Computed values

Crystal; Space group; System; Method; Remark; Result; expt.
MgSc3Cu2; P4/mmm, tetragonal; -; r2SCAN; -; "ab-plane electron-phonon resistivity at 300 K 30.67 μΩ-cm; c-axis electron-phonon resistivity at 300 K 39.09 μΩ-cm; electron-phonon coupling constant λ 0.450; mean free path of electrons at 300 K 4.813 nm"; -
TaVN; P-3m1; -; r2SCAN; -; "ab-plane electron-phonon resistivity at 300 K 33.49 μΩ-cm; c-axis electron-phonon resistivity at 300 K 36.55 μΩ-cm; electron-phonon coupling constant λ 0.587; mean free path of electrons at 300 K 3.698 nm"; -
WNbMoAl; P4mm, tetragonal; on the lattice of TiNbMoAl; r2SCAN; doubtful; "ab-plane electron-phonon resistivity at 300 K 88.67 μΩ-cm; c-axis electron-phonon resistivity at 300 K 108.7 μΩ-cm; electron-phonon coupling constant λ 1.240; mean free path of electrons at 300 K 1.408 nm"; -
In; I4/mmm, tetragonal; +2% uniaxial strain along [001], other dimensions held; r2SCAN; -; "ab-plane electron-phonon resistivity at 300 K 10.91 μΩ-cm; c-axis electron-phonon resistivity at 300 K 11.18 μΩ-cm; electron-phonon coupling constant λ 1.224; mean free path of electrons at 300 K 7.223 nm"; "unstrained In (I4/mmm): resistivity = 8.33 μΩ cm (in the basal plane, 298 K); unstrained In (fct, I4/mmm): electron–phonon coupling constant = 0.834 (tunnelling spectroscopy); unstrained In (tetragonal, I4/mmm): resistivity = 8 μΩ cm (single crystal, along c, 298 K)"
Ti2Ge; P-62m, hexagonal; -; PBEsol; -; "ab-plane electron-phonon resistivity at 300 K 83.19 μΩ-cm; c-axis electron-phonon resistivity at 300 K 15.25 μΩ-cm; electron-phonon coupling constant λ 0.171; mean free path of electrons at 300 K 7.187 nm"; -
NbTiMo4; P3m1, trigonal; -; r2SCAN; -; "ab-plane electron-phonon resistivity at 300 K 9.453 μΩ-cm; c-axis electron-phonon resistivity at 300 K 11.12 μΩ-cm; electron-phonon coupling constant λ 0.334; mean free path of electrons at 300 K 9.595 nm"; -
Ti2TaRe3; P3m1, trigonal; -; r2SCAN; -; "ab-plane electron-phonon resistivity at 300 K 15.25 μΩ-cm; c-axis electron-phonon resistivity at 300 K 16.19 μΩ-cm; electron-phonon coupling constant λ 0.327; mean free path of electrons at 300 K 8.252 nm"; -
Mg2LaZn3; P6/mmm, hexagonal; -; r2SCAN; -; "ab-plane electron-phonon resistivity at 300 K 46.82 μΩ-cm; c-axis electron-phonon resistivity at 300 K 27.94 μΩ-cm; electron-phonon coupling constant λ 0.617; mean free path of electrons at 300 K 4.625 nm"; -
ZrAgIn2; P4/mmm; -; r2SCAN; -; "ab-plane electron-phonon resistivity at 300 K 16.83 μΩ-cm; c-axis electron-phonon resistivity at 300 K 11.84 μΩ-cm; electron-phonon coupling constant λ 0.228; mean free path of electrons at 300 K 13.15 nm"; -
Ru2AuAl3; P4/mmm, tetragonal; -; r2SCAN; -; "ab-plane electron-phonon resistivity at 300 K 5.974 μΩ-cm; c-axis electron-phonon resistivity at 300 K 8.328 μΩ-cm; mean free path of electrons at 300 K 28.23 nm"; -
RhZn2In; I-4m2, tetragonal; -; r2SCAN; -; "ab-plane electron-phonon resistivity at 300 K 22.59 μΩ-cm; c-axis electron-phonon resistivity at 300 K 31.59 μΩ-cm; electron-phonon coupling constant λ 0.493; mean free path of electrons at 300 K 5.820 nm"; -
TiZrCGe; P-6m2; -; r2SCAN; -; "ab-plane electron-phonon resistivity at 300 K 25.54 μΩ-cm; c-axis electron-phonon resistivity at 300 K 60.33 μΩ-cm; electron-phonon coupling constant λ 0.412; mean free path of electrons at 300 K 5.728 nm"; -